At the r²SCAN level, Sr3MoO6 (Cmc21) (no spin) shows a cell volume per atom of 18.2 Å³/atom.

At the r²SCAN level, Li2Sr2Ge3 (lithium strontium germanide) (Cmcm) shows a second-highest principal plasma energy divided by the highest of 0.76, a solar absorptance α_s (flat surface) of 61 %, a luminous transmittance in daylight (10 nm film) of 44 %, a plasmonic figure of merit −ε′/ε″ at 633 nm of 0.00, an optical reflectance for 633 nm light of 29 % and a polarization contrast in reflectance at 633 nm of 15 points.

At the r²SCAN level, CdZn2Te3 (Cc) shows a piezoelectric d coefficient for hydrostatic loading of 0.117 pC/N, a largest shear piezoelectric strain constant of 1.4 pC/N and a largest squared coupling factor of the thickness-shear mode of 0.1 %.

According to HSE06 with spin-orbit coupling where it matters, at 300 K, Ga5As3S3 (Pmm2) has a HSE06 density-of-states hole mass m_dh of 0.91 m0.

According to r²SCAN, FeOsSi2 (iron osmium silicide) (P21) has a cell volume per atom of 12.4 Å³/atom.

According to r²SCAN, HfNb3C4 (Cmmm) has a crystal density of 9.10 g/cm3, a decomposition energy ΔE_d (compound minus competing phases) of 3 meV atom⁻¹, a crystal binding energy relative to isolated atoms of 7.77 eV per atom and a total DOS at the Fermi energy of 0.36 per eV per atom.

According to r²SCAN, with independent particles, Zr5CoIn3 intermetallic (P63/mcm) has an extinction coefficient k of the film at 193 nm of 2.23, a real part of the film's complex refractive index at 193 nm of 1.92 and a film thickness required to reach an optical density of 3 at 193 nm of 48 nm.

At the HSE level, NaAlTi3O8 (sodium aluminum titanium oxide) (Cm) shows a calculated band-gap energy of 4.27 eV.